{"formula": "TiFe2Al", "sg": "P4/mmm", "case": "neutral titanium vacancy (V_Ti), 32-atom cell", "xc": "DFT-PBEsol", "density of states within about 0.4 eV of the Fermi level [states/eV per atom]": 0.867, "spin polarisation near the Fermi level [%]": -44.38, "net spin moment of the cell [μB]": 9.581, "largest spin moment on one atom [μB]": 1.294}